Simulation summary

[HSE06] hexagonal Ba₃PN (0001) (#194), terminated by a half-occupied layer of N over Ba₃P, from the bulk band edges: conduction band minimum below the vacuum level = 2.08 eV
[HSE06] Cu2InGaTe2Se2 (C2), (11-1) surface, ending in Se over In, from the bulk band edges: conduction band minimum below the vacuum level = 4.49 eV
[HSE06] monoclinic Dy₄B₄O₁₁F₂ (201̄) (#15), terminated by BO (out of BOF) over F (out of BOF), O, O, O, B, DyO, Dy₂O, DyO, B, O, O, O, BOF, BOF and O, from the bulk band edges (remark: 4f levels left out): conduction band minimum below the vacuum level = 0.60 eV
[r2SCAN] CaZnSbF (P4/nmm), (101) surface, ending in Sb over ZnF, from the bulk band edges: conduction band minimum below the vacuum level = 3.88 eV
[r²SCAN+rVV10] Cd2TeS (I-42d), (001) surface, ending in half a plane of Cd over TeS, from the bulk band edges: conduction band minimum below the vacuum level = 4.31 eV
[r²SCAN+rVV10] cubic Bi₄Au₃La₃ (211) (#220), terminated by Au over Bi, from the bulk band edges: conduction band minimum below the vacuum level = 4.11 eV
[HSE06] tetragonal TiAgLaO₄ (001) (#129), terminated by Ag over O, from the bulk band edges: conduction band minimum below the vacuum level = 3.33 eV
[r2SCAN] triclinic Ti₂KH₂F₁₁ (110) (#2), terminated by F (out of 3 F) over H, F, 2 F (out of 3 F) and K, from the bulk band edges: conduction band minimum below the vacuum level = 4.83 eV